Task: estimate the HSE06 ΔSCF result for a Si atom (bonded to 3 O at 1.63 to 1.64 Å and 1 Si at 2.46 Å; 1.4 Å from the defect's centre; 3.8 Å into the amorphous SiO2 from the interface) at an O vacancy (charge 0; 4.0 Å into the amorphous SiO2 from the interface) in a stack of SiO2 on a 4H-SiC(11-20) substrate (remark: atoms' shifts narrowly missed their lab check; one small model of the interface; the frozen core made Si's shifts 12% too large in test molecules).
Answer: change in the same atom's Si 2p binding energy on introducing the defect -0.59 eV